{"formula": "MnAu2", "sg": "I4/mmm", "case": "+1.5% biaxial strain in the (001) plane", "measured": "unstrained MnAu2 (I4/mmm): saturation moment per atom = 1.16 μB (in a saturating field, field-induced ferromagnetic state, above 20 kOe)", "xc": "revPBE", "magnetic moment [μB/atom]": 1.34}